ordered MgPbS$_{1.5}$Se$_{0.5}$ [Cmm2, no. 35] was studied in DFT (PBEsol), where its hole conductivity effective mass (directional harmonic mean) equals 0.519 m₀.